Calculated properties

the (110) tetragonal intermetallic Mg2PdBi surface (space group P4/mmm, #123) (t_film = 9.3 Å) was studied in HSE06, where its work function Φ equals 4.00 eV.
the (110) monoclinic thallium selenide Tl2Se5 surface (space group C2/m, #12) (t_film = 12.3 Å) was studied in BEEF-vdW, where its ionisation energy equals 4.40 eV.
Within GAM, the (11-20) rhombohedral intermetallic Pd3Au2In2Sn surface (space group R3m, #160) (t_film = 11.1 Å) is found to have a work function Φ of 4.29 eV.
6R-TaSe2 (space group R3m) was studied in mTASK, where its near-Fermi-level density of states (DOS, window half-width ≈ 0.4 eV) equals 0.494 states/eV per atom.
Within GGA-PBEsol, a neutral Ti-on-Nb antisite in TiNb4C4 (space group I4/m) (36-atom cell, from the pure elements) is found to have an E_form of -0.63 eV.
the (0001) rhombohedral intermetallic Mg3Bi2 surface (space group R-3c, #167) (t_film = 11.5 Å) was studied in MS-PBEl, where its calculated Eg^dir equals 0.631 eV.
Within r²SCAN, a neutral Hf-site vacancy in hexagonal ordered Hf0.5Ti1.5C (space group P63/mmc, #194) (vs. pure elements, 48 atoms/cell) is found to have an E_form of 2.62 eV.
A neutral H-site vacancy (site 1 of 2) in monoclinic CaP2O4H4 (space group C2/c, #15) (vs. pure elements, 66 atoms/cell) was studied in r2SCAN+rVV10 (remark: doubtful: it includes the strain energy of another functional's geometry), where its E_form equals 1.55 eV.